Computed values

| Crystal | Symmetry | System | Method | Remark | Result |
|---|---|---|---|---|---|
| As-site-doped InAs (F-43m) with 2.8×10²⁰ Te atoms per cm³ (1.56% of that sublattice) | - | periodic array of neutral dopants, at the undoped r2SCAN+rVV10 lattice, no spin-orbit coupling | LAK on r²SCAN geometries | not checked against measurements; the sampled k-points may miss some valleys | Fermi level above the conduction band edge 1.062 eV |
| silver | Fm-3m, cubic | (100) slab, 16.4 Å slab, relaxed in the 1×1 cell, cut between atomic planes 2.05 Å apart, for the Ag atom 2.00 Å below the outermost atom | r²SCAN | - | outward displacement from the bulk site -0.01 Å; lateral displacement from the bulk site 0.00 Å; Bader charge 0.02 e; shortest Ag-Ag distance 2.868 Å |
| aluminum phosphide | F-43m, cubic | Sn_P at the (111) intrinsic stacking fault, charge -1, relative to its site in the bulk on the polar fault's lower-energy side | PBEsol on rescaled r²SCAN geometries (VASP) | not checked against measurements; uncertain by about 0.005 eV from the potential step across the fault | site energy (0.4 Å from the fault's middle towards the anion face, in hexagonal stacking) -0.016 eV; site energy (2.8 Å from the fault's middle towards the cation face, in hexagonal stacking) 0.031 eV; site energy (3.6 Å from the fault's middle towards the anion face, in cubic stacking) -0.018 eV |
| the gas-phase ion-pair formation e⁻ + TaFCl3 → TaFCl2⁺ + Cl⁻ + e⁻ | - | - | r²SCAN-D4//ωB97X-D3(BJ) | not checked against measurements | thermochemical threshold energy at 0 K 8.48 eV |
| rock-salt hafnium nitride | Fm-3m, cubic | - | r²SCAN + spin-orbit coupling + Boltzmann transport | the same calculation in r2SCAN missed its lab check | electron mean free path at 295 K, as ρλ over the phonon-limited resistivity 4.19 nm; current-weighted electron mean free path at 295 K 4.35 nm |
| amorphous Si3N4 with 4.3×10¹⁴ cm⁻² NH2 and 4.3×10¹⁴ cm⁻² NH | - | reaction Mo(MeCp)(CO)2(NO) → Mo(MeCp)(CO)(NO)* + CO (Mo(MeCp)(CO)2(NO) = dicarbonyl(methylcyclopentadienyl)(nitrosyl)molybdenum) at a full inhibitor layer of acetylacetone (enol) (bound by Hacac + NH2* → C5H7O2* + NH3; 3.4 per nm²), 1.16 nm² cell, gas at 10 Pa | transition-state theory on rev-vdW-DF2//r²SCAN+rVV10 | not checked against measurements; from a constrained structure, not a true saddle; its edge-sharing tetrahedra may be unusually reactive; one patch of a glass that a learned potential made; the final products' energy is unknown; the slab has a lower form; with estimated vibrations | log10 of the net rate per site in s⁻¹, ignoring competing reactions (150 °C) -53.7; log10 of the net rate per site in s⁻¹, ignoring competing reactions (250 °C) -43.8; log10 of the net rate per site in s⁻¹, ignoring competing reactions (350 °C) -37.0 |
| gas-phase dissociative ionization e⁻ + TaF5(NMe3) → TaF5 + NMe3⁺ + 2 e⁻ | - | - | B2GP-PLYP-D3(BJ)//ωB97X-D3(BJ) | not checked against measurements | thermochemical threshold energy at 0 K 9.26 eV |
| bare Cu(111) | - | reaction AlMe2(OiPr) → C5H12AlO* + H* (by C-H scission; AlMe2(OiPr) = isopropoxodimethylaluminium) at a full inhibitor layer of acetic acid (bound by AcOH → C2H3O2* + ½ H2; 6.7 per nm²), less one molecule per cell,, 1.48 nm² cell | r²SCAN+rVV10 | the inhibitors move aside, over an unknown barrier | Bader charge of the reacting Cu atom at the transition state 0.22 e; Bader charge of the reacting C atom at the transition state -0.86 e; Bader charge of the reacting H atom at the transition state -0.14 e |